Computed values

According to optB88-vdW//rev-vdW-DF2, the reaction Ru(cymene)(chd)* → Ru(cymene)* + chd* on Ru(10-15) precovered with 5.9 CO per nm² (1.69 nm² cell, chd: 1,3-cyclohexadiene, cymene: p-cymene) (remark: the same calculation in rev-vdW-DF2 missed its lab check on clean surfaces' barriers; any barrier to entering the layer is left out) has a transition-state energy relative to the gas-phase reactant of -3.66 eV.
According to RPBE//rev-vdW-DF2, SiH(CH3)3* → Si(CH3)3* + H* on Mo(110) already carrying 10.7 × 10¹⁴ F adatoms/cm² (1.12 nm² surface supercell) (remark: the layer has a lower arrangement that the search missed; the layer rearranges into a higher form than its reference, and a lower one may exist; any barrier to entering the layer is left out) has a transition-state energy relative to the gas-phase reactant of 0.12 eV.
At the rev-vdW-DF2 level, the loss of one F atom from adsorbed Al(CH3)2F to the Rh(100) surface, leaving Al(CH3)2* and F* (remark: this method missed its lab check; only an estimate, as no saddle converged; a reactant or product has no intact minimum) shows a transition-state energy relative to the gas-phase reactant of -0.29 eV.
According to RPBE//rev-vdW-DF2, the reaction Ir(CH2CHCHCH2)(Cp)* → Ir(cyclo[CCHCHCHCH])(CH2CHCHCH2)* + H* on Ir(111) precovered with 5.6 CO per nm² (1.61 nm² surface supercell) (remark: the barrier may be too low, as DFT didn't follow the whole path; any barrier to entering the layer is left out) has a transition-state energy relative to the gas-phase reactant of 1.18 eV.